| compound | space group | functional | plasma frequency [eV] | rms Fermi velocity [×10⁵ m/s] | resistivity times mean free path [×10⁻¹⁶ Ω m²] | lowest plasma frequency [eV] | highest plasma frequency [eV] | resistivity times mean free path along best axis [×10⁻¹⁶ Ω m²] |
|---|---|---|---|---|---|---|---|---|
| TiTe<sub>2</sub> | R-3m, No. 166 | r2SCAN+rVV10 | 2.51 | 4.14 | 35.9 | 0.67 | 3.04 | 25.0 |
| CePdSn | P-62m, No. 189 | r2SCAN | 1.83 | 3.18 | 48.8 | 1.55 | 2.29 | 29.9 |
| CuIr<sub>2</sub>O<sub>6</sub> | P321, No. 150 | r2SCAN+U | 1.58 | 1.28 | 28.7 | 1.27 | 2.06 | 17.5 |
| Mn3Te8 | R-3 | r2SCAN+rVV10 | 2.18 | 3.66 | 41.5 | 2.16 | 2.18 | 41.3 |
| Ba<sub>2</sub>Zn<sub>5</sub>In | Cmcm, No. 63 | r2SCAN | 2.91 | 3.25 | 21.8 | 2.39 | 3.50 | 15.3 |
| MgV<sub>4</sub>AlC<sub>2</sub> | P-6m2, No. 187 | r2SCAN | 2.86 | 2.50 | 17.4 | 1.81 | 3.26 | 13.9 |
| LaYCo<sub>2</sub>Ge<sub>4</sub> | Amm2, No. 38 | r2SCAN | 2.56 | 3.39 | 28.8 | 1.70 | 3.28 | 20.0 |
| LaCo2Al9 | I41/amd | r2SCAN | 2.28 | 2.52 | 26.9 | 1.67 | 3.15 | 15.2 |